Computed values

Within HSE06 ΔSCF on r2SCAN geometries, an O atom (neighbours Ga at 1.85 Å (which has 4 O), Ga at 1.87 Å (3 O), Zn at 1.93 Å (4 O); 2.94 Å from the defect) at an O vacancy holding one H (charge -1; as H on metal; the missing O was bonded to 3 Ga; nearest metals Ga at 1.7 Å, Ga at 1.8 Å, Ga at 2.2 Å, Zn at 2.9 Å and Ga at 3.1 Å) in gallium zinc oxide (amorphous, 2 Ga per 1 Zn) (remark: not checked against measurements; a learned potential made the glass; metals trap two of the electrons; without the cell's charged background, about 0.2 eV higher per unit of positive charge) is found to have a ΔEB(O 1s) with respect to the pristine-film O average of -0.55 eV.
Within HSE06 ΔSCF on r2SCAN+rVV10 geometries, an O atom (bonded to H and O; donating an H bond to O) of intact adsorbed H2O2 on hydroxyl-covered monoclinic ZrO2(-111) with a bridging OH density of 4.5 × 10¹⁴ cm⁻² (coverage = 0.75/nm2) (remark: not checked against measurements; at best metastable, as a reacted form is lower; a bond of the surface opens; less sure, as electrons probably drifted into a level that the hole pulls down) is found to have an O 1s binding energy shift relative to the O atom bonded to H and O in gas-phase H2O2 of -2.93 eV.